formula, system, method, remark, result
F on O's site in amorphous InGaZnO4, "at an O site originally bonded to Ga at 1.85 Å, Zn at 2.05 Å, In at 2.16 Å, In at 2.55 Å", HISS, a learned potential made the glass; not checked against measurements; one site in one model, "reaction energy of filling the O vacancy (negative if favourable) (from ½F2, charge 0 when empty and +1 when filled, Fermi level at the conduction band minimum) -4.79 eV; reaction energy of filling the O vacancy (negative if favourable) (from ½F2, charge +2 when empty and +1 when filled, Fermi level at the conduction band minimum) -5.55 eV"
"chlorine incorporated in place of oxygen in an amorphous oxide of In, Ga and Zn in the atomic ratio 3:2:1", "at an O site originally bonded to Ga at 1.84 Å, In at 2.08 Å, In at 2.11 Å", HISS, a learned potential made the glass; not checked against measurements; one site in one model, "reaction energy of filling the O vacancy (negative if favourable) (from ½Cl2, charge 0 when empty and +1 when filled, Fermi level at the conduction band minimum) -1.73 eV; reaction energy of filling the O vacancy (negative if favourable) (from ½Cl2, charge +2 when empty and +1 when filled, Fermi level at the conduction band minimum) -1.65 eV"